Simulation summary

HSE run on potassium barium antimonide KBaSb (No. 194) finished: computed minimum direct band gap = 1.02 eV
r²SCAN run on Cs2Li5Zn2Cl11 (R3) finished: mean atomic volume = 27 A^3/atom
r2SCAN+U+rVV10 fit to orders, Monte Carlo run on Cs2Cr2Cl5F (Cc), transition: Néel finished: Néel temperature from energy mapping = 89 K
GGA-PBE run on CuCl2 (C2/m) finished: mean atomic volume = 28 A^3/atom
r²SCAN run on CaReN3 (R3c) finished: E_f = -0.6 eV atom⁻¹
rev-vdW-DF2 run on zavaritskite (BiOF) finished: magnetization M = 0.0 μ_B/atom
HSE run on PbReO4F (P21) finished: computed minimum direct band gap = 4.86 eV
r2SCAN+rVV10 run on calcium copper oxide CaCu2O2 (No. 141) finished: E_f = -1.6 eV atom⁻¹
HSE run on radium hafnium fluoride RaHfF6 (No. 166) finished: computed electronic band gap = 9.2 eV
r2SCAN+rVV10 run on potassium mercury selenide K2HgSe2 (No. 12) finished: computed minimum direct band gap = 2.16 eV
r2SCAN+rVV10 run on cesium rubidium silver iodide Cs2RbAgI4 (No. 121) finished: mean atomic volume = 43 A^3/atom
r2SCAN+rVV10 run on Zr3I5Cl (P21/m) finished: mean atomic volume = 31 A^3/atom
r²SCAN run on BiAlO3 (R3m) finished: G-modulus = 65 GPa, Young's modulus = 168 GPa
GGA-PBE run on SiO2 (No. 15) finished: ρ = 2.41 g/cc, decomposition energy ΔEd (compound minus competing phases) = 10 meV atom⁻¹, atomization energy per atom = 6.38 eV atom⁻¹ [experiment: SiO2 (amorphous, fused quartz glass): density 2.2 g/cm³ (293 K); SiO2 (phase not stated): cohesive energy 1864.9 kJ/mol (298 K)]
r²SCAN run on titanium tungsten silicide Ti2W3Si3 (No. 193) finished: mean atomic volume = 14 A^3/atom
r²SCAN run on Sc2MnFe2Co (C2/m) finished: mean atomic volume = 15 A^3/atom